Calculated properties

Within r2SCAN+rVV10, the etch step *SnF + *O + HF(g) + H2O(g) → *SnF-F + *O-H + H2O(g), where F is shared with Sn and Sn (HF splitting its H-F bond over SnF and O, with H2O as the proton's relay) on fluorine-terminated (110) face of rutile SnO$_2$ with 4.7 bridging and 4.7 singly coordinated F per nm² (surface unit cell of 1.29 nm²) (remark: sensitive to the slab's thickness; the saddle covers only a later part of the step) is found to have a Bader charge of the reacting Sn atom at the transition state of 2.66 e and a Bader charge of the reacting F atom at the transition state of -0.71 e.